First-principles data

r2SCAN-L run on LaAg₂Al₃ in P6/mmm, hexagonal, Zr_La, sublattice concentration 1/9 (remark: doubtful: it includes the strain energy of another functional's geometry) finished: ΔE_sub = 1.78 eV
GGA-PBEsol run on Mg3N2 in Ia-3, Ru substituting for Mg, 1 in 24 finished: ΔE_sub = 4.41 eV
GGA-PBEsol run on Cs2ThBrI5 in I4mm, Rb substituting for Cs, 1 in 8 finished: ΔE_sub = 0.30 eV
r2SCAN+rVV10 run on K2TlInO4 in P2/m, Zn substituting for In, 1 in 4 finished: ΔE_sub = 2.98 eV
GGA-PBEsol run on Au₄In₃Sb in I4/mmm, tetragonal, Ag_In (site 1 of 2), sublattice concentration 1/12 finished: ΔE_sub = 0.78 eV
GGA-PBEsol run on TlSbSe2 in P1, As substituting for Se (site 2 of 4), 1 in 24 (remark: doubtful) finished: ΔE_sub = 1.47 eV
r2SCAN+D3(BJ)-ATM run on Mo₃VS₆Se₂ in Imm2, orthorhombic, Te_Se, sublattice concentration 1/4 finished: ΔE_sub = 0.80 eV
PET-OMat-S (machine-learned potential) run on TiCo₃ in C2/m, monoclinic, Hf_Ti (site 1 of 2), sublattice concentration 1/9 finished: ΔE_sub = 0.29 eV
GGA-PBEsol run on AuInSn in Cm, monoclinic, Pb_In (site 2 of 4), sublattice concentration 1/12 finished: ΔE_sub = 0.41 eV
r2SCAN+D3(BJ) run on CdI2-type SiS2 in P-3m1, Se substituting for Si, 1 in 9 finished: ΔE_sub = 3.00 eV
r2SCAN+rVV10 run on Co₅Ni₂Ga in Amm2, orthorhombic, Pb_Ga, sublattice concentration 1/4 (remark: doubtful: it includes the strain energy of another functional's geometry) finished: ΔE_sub = 2.62 eV
PET-OMat-S (machine-learned potential) run on monoclinic Gd₂O₃, Ca_Gd (site 2 of 3), sublattice concentration 1/12 finished: ΔE_sub = 2.18 eV
HSE run on Ni₃AgCu₂Sn₂ in P4̄m2, tetragonal, Zn_Ag, sublattice concentration 1/4 finished: ΔE_sub = -0.26 eV
vdW-DF3-opt1 run on MgTl₂SnS₄ in I4̄2m, tetragonal, Ga_Sn, sublattice concentration 1/4 finished: ΔE_sub = -0.02 eV
MACE-MPA-0 (machine-learned potential) run on Ga3Al5As6Sb2 in Cm, Te substituting for Sb (next to 3 Al and 1 Ga), 1 in 6 finished: ΔE_sub = -0.29 eV
HSE run on Ga₂AlAs₃ in C222₁, orthorhombic, In_Ga (site 1 of 2), sublattice concentration 1/8 (remark: doubtful: it includes the strain energy of another functional's geometry) finished: ΔE_sub = 0.35 eV